{"compound": "AsTeSe4", "space_group": "C2/m, no. 12", "method": "r2SCAN+D4", "bulk modulus B [GPa]": 34}
{"compound": "manganese hexafluorozirconate (MnZrF6)", "space_group": "R-3, no. 148", "method": "r2SCAN+U+rVV10", "bulk modulus B [GPa]": 18}
{"compound": "O3-NaCoO2", "space_group": "R-3m", "method": "r2SCAN+rVV10", "bulk modulus B [GPa]": 164}
{"compound": "Cu3Al4Si4", "space_group": "Ibam, no. 72", "method": "r2SCAN", "bulk modulus B [GPa]": 106}
{"compound": "hexagonal dinickel silicide", "method": "r2SCAN", "bulk modulus B [GPa]": 228, "observed": "Ni2Si (orthorhombic Pbnm, Pnma): bulk modulus = 147 GPa (x-ray diffraction)"}
{"compound": "GdMnNiCu3", "space_group": "Amm2", "method": "r2SCAN", "bulk modulus B [GPa]": 116}
{"compound": "Sr14Ge11N6", "space_group": "Pmmn, no. 59", "method": "r2SCAN+rVV10", "bulk modulus B [GPa]": 52}
{"compound": "Mn2FeAl", "space_group": "Imm2", "method": "r2SCAN", "bulk modulus B [GPa]": 105}
{"compound": "InSb4Te7", "space_group": "P-3m1, no. 164", "method": "r2SCAN+rVV10", "bulk modulus B [GPa]": 33}
{"compound": "CuZn", "space_group": "P213", "method": "r2SCAN", "bulk modulus B [GPa]": 125, "observed": "CuZn (Pm-3m): bulk modulus = 116.1 GPa (298 K, adiabatic, from single-crystal elastic constants, ultrasonic)"}
{"compound": "Li2CaSnS4", "space_group": "I-42m, no. 121", "method": "r2SCAN+rVV10", "bulk modulus B [GPa]": 42}
{"compound": "ZrRhSn", "space_group": "F-43m, no. 216", "method": "r2SCAN", "bulk modulus B [GPa]": 138}
{"compound": "Ta3B2", "space_group": "P4/mbm", "method": "r2SCAN", "bulk modulus B [GPa]": 273}
{"compound": "Mn2HTe", "space_group": "P2_1, no. 4", "method": "r2SCAN", "bulk modulus B [GPa]": 19}
{"compound": "Fe2CoNi", "space_group": "Pmmm, no. 47", "method": "r2SCAN", "bulk modulus B [GPa]": 190}
{"compound": "MnMoO4", "space_group": "I41/a", "method": "r2SCAN+U", "bulk modulus B [GPa]": 105}